gaseous RuCp(allyl)(CO), name: (allyl)(carbonyl)(cyclopentadienyl)ruthenium by binary-encounter-Bethe (BEB) theory on Hartree-Fock orbitals with an ωB97M-V threshold (remark: not checked against measurements; Hartree-Fock's electronic state may differ from DFT's) → maximum total electron-impact ionization cross section 25.6 Å², electron kinetic energy at the ionisation cross-section peak (E_peak) 78 eV
gas-phase dissociative ionization e⁻ + c-C4HF7 → C4HF6⁺ (SMILES F[C]1C(F)C(F)(F)C1(F)F) + F + 2 e⁻, parent molecule: heptafluorocyclobutane by r²SCAN-D4//ωB97X-D3(BJ) → thermochemical threshold at 0 K 14.24 eV
MoSi2 in I4/mmm, (110) stacking fault, with a shift of 1/4[1-11] by r2SCAN (remark: this method missed its lab check) → planar fault energy 323 mJ/m²
Nb in Im-3m by PBEsol on rescaled r²SCAN geometries (remark: not checked against measurements) → bulk Sharvin conductance per unit area in the [1-21] direction at 300 K 1.93 ×10¹⁵ S/m²
Hf-O bond breaking by H2O, with assistance from NH3, in the water-solvated Hf(OH)3-OHf(OH)3 cluster model of HfO2, 3 further explicit waters, etchant at 1 mol/L, hydrolysis by ωB97M-V/C-PCM//B3LYP-D4 (remark: this method missed its lab check; includes the metal's uptake of water; the metal may hold too few waters; forms with a further bridge, which can be much lower, were left out) → Gibbs energy change ΔG for forming the prereaction complex from the separated reactants at 25 °C -178.7 kJ/mol, Gibbs free energy of activation for Hf–O bond cleavage at 25 °C relative to the separated reactants -115.9 kJ/mol, Gibbs free energy of the product complex relative to the separated reactants at 25 °C -109.3 kJ/mol
(10-12) twin in MoP (WC prototype) by PBEsol (remark: not checked against measurements) → W_sep (work of separation) 4.18 J m-2
freestanding (001)-oriented antipolar Pbca HfO2 thin film with a thickness of 2 cation layers, indexed on a 10.0 × 5.2 × 5.0 Å cell, bare by r²SCAN+rVV10 (remark: not checked against measurements; the film left that phase as it relaxed, and what it became depends on the search) → mean cation Bader charge QB in cation layer 1 from the surface, averaged over the upper and lower faces 2.58 e
amorphous InGaZnO4 (cooled at 3 K/ps), In atom (neighbours O at 2.05, 2.13, 2.14, 2.17 and 2.41 Å; nearest metal Ga at 3.05 Å; 3.35 Å from the defect) at interstitial H (charge 0; as H on metal; nearest metals Zn at 1.8 Å, Ga at 2.7 Å, Zn at 2.8 Å, Ga at 3.1 Å and Ga at 3.2 Å) by LAK on r²SCAN geometries (remark: a learned potential made the glass; the isotropic part lacks core polarization; this form is never the stable one in HSE06) → A_iso(¹¹⁵In) -20.1 MHz, principal ¹¹⁵In hyperfine coupling constant of least magnitude -19.4 MHz, principal value of A(¹¹⁵In) with the second-largest magnitude -20.0 MHz, principal value of A(¹¹⁵In) with the largest magnitude -20.8 MHz
the gas-phase dissociative ionization e⁻ + IrCl2(OH) → IrCl(OH)⁺ + Cl + 2 e⁻ by CCSD(T)//ωB97X-D3(BJ) (remark: not checked against measurements; includes a large, rough spin-orbit shift; a ground state's spin is unsure) → thermochemical threshold at 0 K 12.08 eV
O vacancy with 2 neighboring O replaced by 2 N, near the a-Al2O3/a-InGa3Zn2O8 interface, 0.7 Å into the amorphous Al2O3 from interface 1 by HSE06 (remark: one site in one model; includes a wider rearrangement of the stack; this method missed its lab check) → ε(+4/+3) − E_VBM, a-InGa3Zn2O8 1.03 eV
gas-phase dissociation AlCl2(hfac) → AlCl2 + hfac, hfac: hexafluoroacetylacetonato by ωB97M-V//ωB97X-D3(BJ) (remark: not checked against measurements) → 0 K bond dissociation energy 5.95 eV
O-precovered Ru(0001) (0.25 ML, hcp sites, 2×2), N atom (bonded to 2 C and Sn; one of 2 alike) of intact adsorbed Sn(NMe2)4, coverage 0.99 per nm² by RPBE ΔSCF on r²SCAN+rVV10 geometries (remark: its lab check passed, but had no case like this; at best metastable, as a reacted form is lower; a bond of the surface opens) → N 1s BE (vs. EF, one-point calibration to experiment) 397.12 eV
surface step CH3CH2OH* + Cl* → CH3CH2O* + HCl* on the (111) face of copper by RPBE//rev-vdW-DF2 (remark: a lower minimum lies just before the saddle) → Ea relative to separately adsorbed reactants 1.15 eV
a free-standing (011) film of 8 cation layers cut from polar orthorhombic (Pca21) ZrO2, polar axis c, with 1 × (O replaced by NH) on each face per 38 Å² cell, faces named by its polarization as cut by r²SCAN+rVV10 (remark: not checked against measurements; the film left that phase as it relaxed, and what it became depends on the search) → surface excess energy per unit area, averaged over the top and bottom surfaces and referenced to the crystal and free NH3 and H2O at 0 K 2.081 J m-2, ΔE vs. bulk m-phase (P21/c) and free NH3 and H2O at 0 K 648.9 meV per cation
CHCCCHC adsorbed on Si-terminated C49-TiSi2(021) (axes a < c < b) by r²SCAN+rVV10//rev-vdW-DF2 (remark: the same calculation in rev-vdW-DF2 missed its lab check; the surface itself rearranges) → formation energy referenced to gas-phase CH4 and H2 7.10 eV
2H-MoSe2, point defect Zr_Mo, with the pure elements as reservoirs by r²SCAN+rVV10 with HSE06 band edges (remark: not checked against measurements) → energy of defect formation with the Fermi level at the gap centre -1.29 eV, ground-state defect charge for EF − EV = Eg/2 -1 e
AsB in F-43m, extrinsic-type stacking fault on the (111) plane, repeated every 53 Å by HSE06 on r²SCAN geometries → calculated band gap of the unfaulted crystal 1.827 eV
*SiH4 → *SiH3 + *H on N(CH3)2*-precovered Mo(110), 4.5 N(CH3)2* nm⁻², 1.12 nm² cell by harmonic transition-state theory on optB88-vdW//rev-vdW-DF2 (remark: the same calculation in rev-vdW-DF2 missed its lab check on clean surfaces' barriers; the layer rearranges into a higher form than its reference, and a lower one may exist; an adsorbed state may be short-lived; it may split as it lands) → log10(k1/s⁻¹), forward step, T = 200 °C 12.1, log10(k1/s⁻¹), forward step, T = 300 °C 12.3, log10(k1/s⁻¹), forward step, T = 400 °C 12.5
clean (100) surface of TiN, surface Ti atom (bonded to 5 N, and to O of the adsorbate; 0.2 Å above the adsorbate-free surface's top heavy atom) beside intact adsorbed OH, coverage 0.86 per nm² by r²SCAN+rVV10 → length of the shortest titanium–nitrogen bond 2.13 Å, d_max(Ti–N) 2.31 Å, Ti(surface)-O(adsorbate) bond distance 1.86 Å
gas-phase ion-pair formation e⁻ + GaCl3(NMe3) → GaCl2(NMe3)⁺ + Cl⁻ + e⁻ by r²SCAN-D4//ωB97X-D3(BJ) (remark: not checked against measurements) → thermochemical threshold at 0 K 7.31 eV
bare Co(0001) slab, C atom (bonded to 3 H and C) of intact adsorbed EtSH, coverage 1.19 per nm² by r²SCAN+rVV10 (remark: at best metastable, as a reacted form is lower) → length of the C–H bond 1.09 Å, carbon–carbon bond length 1.51 Å, height z (z = 0 at the top heavy atom of the adsorbate-free surface) 3.8 Å
zinc-blende InP in F-43m, Ta on In's site, neutral, 2 unpaired electrons by PBEsol (remark: from a small supercell, whose images affect the defect strongly) → isotropic on-site force constant of Ta 16.2 eV/Å²
Si-I, (Au_Si + F_i) complex, net spin 0 μB at charge +2 and 1 μB at charge +1 by r2SCAN (remark: it has rearranged away from the named sites; one charge would lose its carrier to a band; this method missed its lab check) → transition level ε(2+/+) measured from the VBM -0.05 eV, transition level ε(2+/+) measured down from the CBM 0.82 eV
AsGa in F-43m, arsenic vacancy in the gallium core of the 30° Shockley partial, Burgers vector 1/6⟨112⟩, line along ⟨110⟩, glide plane (111), core structure: glide set, with its core atoms paired along the line, one defect per 16.0 Å of line by HSE06 on r²SCAN geometries (remark: not checked against measurements) → most stable charge state at the dislocation core with the Fermi level at mid-gap 1 e, equilibrium charge state q in the bulk for EF = E_VBM + Eg/2 1 e, charge transition level ε(+3/+1) in the bulk, relative to the VBM 0.08 eV, charge transition level ε(+1/-1) in the bulk, relative to the VBM 0.80 eV, charge transition level ε(-1/-3) in the bulk, relative to the VBM 1.13 eV